When TiSnSe2Te2 (C2/m) is calculated with GGA-PBEsol (remark: without LO-TO splitting), the top zone-centre optical mode is 260 cm-1.
We ran GGA-PBEsol on ZnAl2Se4 (zinc aluminum selenide) (I-42m) (remark: without LO-TO splitting) and found that its top zone-centre optical mode is 403 cm-1.